Calculated properties

[optB88-vdW] intermetallic Ta₃Nb (space group Fm3̄m): D(E) averaged from about 0.4 eV below to about 0.4 eV above E_F = 1.341 states/eV per atom
[PBEsol] RuCuAl2 (space group P4/mmm), Si substituting for Al, 1 in 16: D(E) averaged from about 0.4 eV below to about 0.4 eV above E_F = 0.394 states/eV per atom
[PBE+D3(BJ)] vanadium tungsten niobium sulfide VW₂NbS₈ (space group Pmm2), neutral S monovacancy (site 3 of 4), supercell size: 24 atoms: average outward movement of the atoms coordinating the defect site = -0.034 angstrom, maximum host-atom displacement Δr_max = 0.050 angstrom
[MS2] fluorite-type platinum dialuminide (space group Fm3̄m): D(E) averaged from about 0.2 eV below to about 0.2 eV above E_F = 0.388 states/eV per atom, mean carrier speed at the Fermi energy = 10.06 10⁵ m/s
[LDA] Cu3In2GaSe6 (space group P-4m2), neutral In-on-Cu antisite (site 2 of 2), 24-atom cell, from the pure elements (remark: doubtful: it includes the strain energy of another functional's geometry): formation energy = 1.18 eV
[r²SCAN] Ge₂SbAsTe₅ (space group P3m1), I-for-Te substitution (next to 3 Ge and 3 Sb), 20% I-doped: computed widest band gap in the vicinity of the Fermi level = 0.305 eV, computed HOMO-LUMO gap = 0.000 eV
[PBEsol] NiCu2 (space group Fm-3m), Pt substituting for Ni, 1 in 8: computed HOMO-LUMO gap = 0.000 eV
[PBEsol] In2Al2As3Sb (space group Amm2) (remark: doubtful: the gap is so narrow that the bands may be inverted): average electron effective mass = 0.03 m_0
[PBE] chromium nickel telluride CrNiTe₂ (space group Imm2), (010) surface, d_slab = 11.4 Å: D(E) averaged from about 0.2 eV below to about 0.2 eV above E_F = 0.699 states/eV per atom, spin polarization near the Fermi level = 24.21 %, largest on-site spin moment = 3.524 μB
[PET-OMAD-S (machine-learned potential)] HfZr2N3 (space group Immm), (001) surface, 4.8 Å film: surface energy σ = 2.81 J/m2
[r²SCAN] intermetallic PdPt (space group P4/nmm), (100) surface, d_slab = 5.5 Å: D(E) averaged from about 0.2 eV below to about 0.2 eV above E_F = 1.831 states/eV per atom
[PBEsol] MnP-type nickel monosilicide (space group Pnma), (100) surface, d_slab = 7.7 Å: E_vac − E_F = 4.90 eV; vs experimental value: NiSi (Pnma): work function 4.82 eV
[r²SCAN] rock-salt lanthanum monotelluride, (110) surface, d_slab = 11.3 Å: E_vac − E_F = 2.69 eV
[PBE+D3(BJ)] tungsten molybdenum sulfide W₂MoS₆ (space group Cm): computed band gap E_g = 0.86 eV
[rSCAN] PdNiGeSi (space group Pmn21), (100) surface, 3.5 Å film: E_vac − E_F = 4.80 eV
[r²SCAN] Lu₂Se₃ (lutetium(III) selenide) (space group Immm), (010) surface, d_slab = 5.5 Å: computed direct band gap = 2.395 eV